Task: estimate the r2SCAN+rVV10 result for KRaGaTe5 (I4/mcm).
Answer: density 5.74 g/cm³, energy above competing phases 39 meV/atom and cohesive energy 3.17 eV/atom

Q: What does DFT-PBEsol give for KV₂F₆ (P4/mmm)?
A: The density is 3.37 g/cm³ and the states at Fermi level is 0.48 per eV per atom.

Q: What does DFT-r2SCAN give for KTcO(PO4) (Cm)?
A: The density is 3.43 g/cm³ and the cohesive energy is 5.16 eV/atom.

Task: estimate the DFT-r2SCAN result for KCuFe₂O₄ (P2₁).
Answer: density 3.74 g/cm³, energy above competing phases 53 meV/atom and cohesive energy 4.65 eV/atom

Q: What does DFT-r2SCAN give for Sr₂ZrGeO₆ (R32)?
A: The density is 5.77 g/cm³, the energy above competing phases is 42 meV/atom and the cohesive energy is 6.03 eV/atom.

Q: What does DFT-PBE give for Cs2CdTe2 (Ibam) (no spin)?
A: The density is 4.42 g/cm³ and the cohesive energy is 2.32 eV/atom.

Q: What does DFT-r2SCAN give for BaAg₂Cd(PO₄)₂ (C2/m) (treated as non-magnetic)?
A: The density is 5.74 g/cm³ and the cohesive energy is 4.78 eV/atom.

Q: What does DFT-r2SCAN give for CsLaMn₄N₄ (P4/mmm)?
A: The density is 6.15 g/cm³, the energy above competing phases is 190 meV/atom, the cohesive energy is 4.21 eV/atom and the states at Fermi level is 0.40 per eV per atom.